Computed values

VWO4 (P-1) | r2SCAN+U | RMS atomic displacement (V, a axis, 298 K): 0.060 Å | RMS atomic displacement (V, b axis, 298 K): 0.057 Å | u_rms of V along c at 298 K: 0.060 Å | RMS atomic displacement (W, a axis, 298 K): 0.055 Å | RMS atomic displacement (W, b axis, 298 K): 0.052 Å | u_rms of W along c at 298 K: 0.053 Å
CdHgMg2S4 (I-42m) | DFT (r2SCAN) | u_rms of Mg along c at 298 K: 0.119 Å | u_rms of Mg perpendicular to c at 298 K: 0.118 Å | u_rms of Hg along c at 298 K: 0.151 Å | u_rms of Hg perpendicular to c at 298 K: 0.149 Å | u_rms of Cd along c at 298 K: 0.129 Å | u_rms of Cd perpendicular to c at 298 K: 0.128 Å
Ba2P7I (P21/m) | r2SCAN+rVV10 | RMS atomic displacement (Ba, a axis, 298 K): 0.116 Å | RMS atomic displacement (Ba, b axis, 298 K): 0.121 Å | u_rms of Ba along c at 298 K: 0.114 Å | RMS atomic displacement (P, a axis, 298 K): 0.113 Å | RMS atomic displacement (P, b axis, 298 K): 0.122 Å | u_rms of P along c at 298 K: 0.112 Å
CEr2N2O2 (P-3m1) | DFT (r2SCAN) | u_rms of Er along c at 298 K: 0.066 Å | u_rms of Er perpendicular to c at 298 K: 0.068 Å | u_rms of C along c at 298 K: 0.071 Å | u_rms of C perpendicular to c at 298 K: 0.087 Å | u_rms of O along c at 298 K: 0.077 Å | u_rms of O perpendicular to c at 298 K: 0.076 Å
Bi2BrDyO4 (P4/mmm) | DFT (r2SCAN) | u_rms of Dy along c at 298 K: 0.088 Å | u_rms of Dy perpendicular to c at 298 K: 0.069 Å | u_rms of Bi along c at 298 K: 0.077 Å | u_rms of Bi perpendicular to c at 298 K: 0.074 Å | u_rms of O along c at 298 K: 0.094 Å | u_rms of O perpendicular to c at 298 K: 0.079 Å
MgO6SnTe (P321) | DFT (r2SCAN) | u_rms of O along c at 298 K: 0.077 Å | u_rms of O perpendicular to c at 298 K: 0.072 Å
FeNiO6Te (P42nm) | r2SCAN+U | u_rms of Ni along c at 298 K: 0.053 Å | u_rms of Ni perpendicular to c at 298 K: 0.060 Å | u_rms of Fe along c at 298 K: 0.056 Å | u_rms of Fe perpendicular to c at 298 K: 0.068 Å | u_rms of Te along c at 298 K: 0.049 Å | u_rms of Te perpendicular to c at 298 K: 0.055 Å
N3ScY2 (P-3m1) | DFT (r2SCAN) | u_rms of Y along c at 298 K: 0.059 Å | u_rms of Y perpendicular to c at 298 K: 0.055 Å | u_rms of Sc along c at 298 K: 0.060 Å | u_rms of Sc perpendicular to c at 298 K: 0.073 Å | u_rms of N along c at 298 K: 0.068 Å | u_rms of N perpendicular to c at 298 K: 0.069 Å
NiSi (Pmmn) | DFT (r2SCAN) | RMS atomic displacement (Ni, a axis, 298 K): 0.080 Å | RMS atomic displacement (Ni, b axis, 298 K): 0.073 Å | u_rms of Ni along c at 298 K: 0.058 Å | RMS atomic displacement (Si, a axis, 298 K): 0.079 Å | RMS atomic displacement (Si, b axis, 298 K): 0.074 Å | u_rms of Si along c at 298 K: 0.058 Å
O5SiZn2 (Imm2) | DFT (r2SCAN) | RMS atomic displacement (O, a axis, 298 K): 0.104 Å | RMS atomic displacement (O, b axis, 298 K): 0.106 Å | u_rms of O along c at 298 K: 0.114 Å
Ba2Cu2F12Ga (P-1) | DFT (r2SCAN) | RMS atomic displacement (Ga, a axis, 298 K): 0.078 Å | RMS atomic displacement (Ga, b axis, 298 K): 0.082 Å | u_rms of Ga along c at 298 K: 0.084 Å | RMS atomic displacement (F, a axis, 298 K): 0.116 Å | RMS atomic displacement (F, b axis, 298 K): 0.111 Å | u_rms of F along c at 298 K: 0.110 Å
Br3CuK2 (Pnma) | r2SCAN+rVV10 | RMS atomic displacement (K, a axis, 298 K): 0.157 Å | RMS atomic displacement (K, b axis, 298 K): 0.155 Å | u_rms of K along c at 298 K: 0.158 Å | RMS atomic displacement (Cu, a axis, 298 K): 0.164 Å | RMS atomic displacement (Cu, b axis, 298 K): 0.174 Å | u_rms of Cu along c at 298 K: 0.170 Å
B2O6Sr3 (R-3c) | DFT (r2SCAN) | u_rms of Sr along c at 298 K: 0.112 Å | u_rms of Sr perpendicular to c at 298 K: 0.083 Å | u_rms of B along c at 298 K: 0.106 Å | u_rms of B perpendicular to c at 298 K: 0.083 Å | u_rms of O along c at 298 K: 0.140 Å | u_rms of O perpendicular to c at 298 K: 0.088 Å
B2Na3O6Sc (P21/c) | DFT (r2SCAN) | RMS atomic displacement (B, a axis, 298 K): 0.075 Å | RMS atomic displacement (B, b axis, 298 K): 0.079 Å | u_rms of B along c at 298 K: 0.090 Å | RMS atomic displacement (O, a axis, 298 K): 0.103 Å | RMS atomic displacement (O, b axis, 298 K): 0.104 Å | u_rms of O along c at 298 K: 0.130 Å
Cl6KMgTi (C2/c) | r2SCAN+U+rVV10 | RMS atomic displacement (Ti, a axis, 298 K): 0.136 Å | RMS atomic displacement (Ti, b axis, 298 K): 0.124 Å | u_rms of Ti along c at 298 K: 0.185 Å | RMS atomic displacement (Cl, a axis, 298 K): 0.172 Å | RMS atomic displacement (Cl, b axis, 298 K): 0.171 Å | u_rms of Cl along c at 298 K: 0.215 Å
Al2Ca2O5 (Ima2) | DFT (r2SCAN) | RMS atomic displacement (Ca, a axis, 298 K): 0.066 Å | RMS atomic displacement (Ca, b axis, 298 K): 0.074 Å | u_rms of Ca along c at 298 K: 0.084 Å | RMS atomic displacement (Al, a axis, 298 K): 0.077 Å | RMS atomic displacement (Al, b axis, 298 K): 0.060 Å | u_rms of Al along c at 298 K: 0.060 Å
CaGeO5Si (C2/c) | DFT (r2SCAN) | RMS atomic displacement (Ca, a axis, 298 K): 0.091 Å | RMS atomic displacement (Ca, b axis, 298 K): 0.063 Å | u_rms of Ca along c at 298 K: 0.113 Å | RMS atomic displacement (Ge, a axis, 298 K): 0.059 Å | RMS atomic displacement (Ge, b axis, 298 K): 0.056 Å | u_rms of Ge along c at 298 K: 0.052 Å
S6TiZr2 (C2/m) | r2SCAN+rVV10 | RMS atomic displacement (Zr, a axis, 298 K): 0.118 Å | RMS atomic displacement (Zr, b axis, 298 K): 0.077 Å | u_rms of Zr along c at 298 K: 0.118 Å | RMS atomic displacement (Ti, a axis, 298 K): 0.184 Å | RMS atomic displacement (Ti, b axis, 298 K): 0.128 Å | u_rms of Ti along c at 298 K: 0.111 Å
MgSO4·5H2O (P-1) | r2SCAN+rVV10 | RMS atomic displacement (Mg, a axis, 298 K): 0.111 Å | RMS atomic displacement (Mg, b axis, 298 K): 0.113 Å | u_rms of Mg along c at 298 K: 0.105 Å | RMS atomic displacement (H, a axis, 298 K): 0.187 Å | RMS atomic displacement (H, b axis, 298 K): 0.190 Å | u_rms of H along c at 298 K: 0.188 Å
GeO4Sr2 (Pna21) | DFT (r2SCAN) | RMS atomic displacement (O, a axis, 298 K): 0.102 Å | RMS atomic displacement (O, b axis, 298 K): 0.105 Å | u_rms of O along c at 298 K: 0.105 Å
AgAlSeTe (Cc) | r2SCAN+rVV10 | RMS atomic displacement (Ag, a axis, 298 K): 0.177 Å | RMS atomic displacement (Ag, b axis, 298 K): 0.177 Å | u_rms of Ag along c at 298 K: 0.178 Å | RMS atomic displacement (Al, a axis, 298 K): 0.122 Å | RMS atomic displacement (Al, b axis, 298 K): 0.118 Å | u_rms of Al along c at 298 K: 0.117 Å
Ca2Pt3O8 (C2/m) | DFT (r2SCAN) | RMS atomic displacement (O, a axis, 298 K): 0.085 Å | RMS atomic displacement (O, b axis, 298 K): 0.078 Å | u_rms of O along c at 298 K: 0.083 Å
Ba2BiCmO6 (P21/c) | DFT (r2SCAN) | RMS atomic displacement (Ba, a axis, 298 K): 0.091 Å | RMS atomic displacement (Ba, b axis, 298 K): 0.104 Å | u_rms of Ba along c at 298 K: 0.093 Å | RMS atomic displacement (Bi, a axis, 298 K): 0.058 Å | RMS atomic displacement (Bi, b axis, 298 K): 0.059 Å | u_rms of Bi along c at 298 K: 0.058 Å
As2Ni3O8 (Cmce) | r2SCAN+U | RMS atomic displacement (Ni, a axis, 298 K): 0.064 Å | RMS atomic displacement (Ni, b axis, 298 K): 0.069 Å | u_rms of Ni along c at 298 K: 0.066 Å | RMS atomic displacement (As, a axis, 298 K): 0.060 Å | RMS atomic displacement (As, b axis, 298 K): 0.055 Å | u_rms of As along c at 298 K: 0.057 Å